## Cl4Rb2Se (P4/mmm)
r2SCAN+rVV10 results
mean effective mass m* of the heavier charge carrier: 2.73 m0
mean effective mass ratio max(me*, mh*)/min(me*, mh*): 3.36

## BaSbO2Cl (Cmcm)
r2SCAN meta-GGA results
mean effective mass m* of the heavier charge carrier: 3.16 m0
mean effective mass ratio max(me*, mh*)/min(me*, mh*): 3.49

## takedaite (B2Ca3O6)
r2SCAN+rVV10 results
mean effective mass m* of the heavier charge carrier: 1.83 m0
mean effective mass ratio max(me*, mh*)/min(me*, mh*): 3.36

## GaNbO6Sr2 (I4/mmm)
r2SCAN+rVV10 results
mean effective mass m* of the heavier charge carrier: 2.07 m0
mean effective mass ratio max(me*, mh*)/min(me*, mh*): 1.43